First-principles data

With r²SCAN, we obtain for tetragonal LaAg3Zn (I4mm) an interband contribution to ε2 at 0.5 eV of 85, an interband contribution to ε2 at 0.75 eV of 76, an interband contribution to ε2 at 1 eV of 50, an interband contribution to ε2 at 1.25 eV of 28, an interband contribution to ε2 at 1.5 eV of 14 and an interband contribution to ε2 at 2 eV of 9.9.

Calculations on tetragonal SrPt2Zn9 (I41/amd) with r²SCAN yield a bare Drude plasma energy of 3.62 eV, a smallest principal Drude plasma energy ħω_p of 3.54 eV, a position of the lowest plasmon resonance of 12.18 eV, a plasmonic FOM (−Re ε/Im ε) at 633 nm of 0.59, an opaque-surface solar absorptance α_sol of 31 % and a visible light transmission (VLT) through a 10 nm film of 26 %.

Calculations on tetragonal Ni3Cu (P4/mmm) with r²SCAN yield a maximum local spin magnetic moment μ_spin within a sphere of 0.82 μB.

With r²SCAN, we obtain for rhombohedral Ca2Pd3Zn (R-3m) a real relative permittivity (n² − k²) at 633 nm of -8.0 and an imaginary part of the relative permittivity at 633 nm of 14.

Calculations on Ba2BiPtO6 (Fm-3m) with r²SCAN yield a Fermi-level density of states g(EF) in the presence of SOC of 0.71 per eV per atom.

Calculations on monoclinic Sr3Ni4Ir2 (C2/m) with r²SCAN yield a ⟨q_Bader⟩(Sr) of 1.31 e, a ⟨q_Bader⟩(Ni) of -0.38 e and a ⟨q_Bader⟩(Ir) of -1.20 e.

Calculations on tetragonal Ca2PdPt4Ga3 (P-4m2) with r²SCAN yield a magnitude of the Pd quadrupole coupling constant of 31.2 MHz and a highest nuclear quadrupole resonance frequency of palladium of 9.35 MHz.

With r²SCAN, we obtain for tetragonal ScVGe (I4/mmm) a number of electrons in occupied 3d states per Sc atom of 1.8, a barycentre of the filled part of the Sc 3d band referenced to the Fermi energy of -1.75 eV, a number of electrons in occupied 3d states per V atom of 3.9, a barycentre of the filled part of the V 3d band referenced to the Fermi energy of -1.37 eV, a number of electrons in occupied 4s states per Ge atom of 1.4 and a barycentre of the filled part of the Ge 4s band referenced to the Fermi energy of -8.76 eV.